DFT results

CaMgTe2 [R-3m]
functional: GGA-PBEsol
hole mass (harmonic mean over directions): 0.321 m_e
shear modulus (Hill average): 26.66 GPa
Young's modulus (Hill average): 66.84 GPa
elastic constant C11: 78.54 GPa
elastic constant C12: 26.58 GPa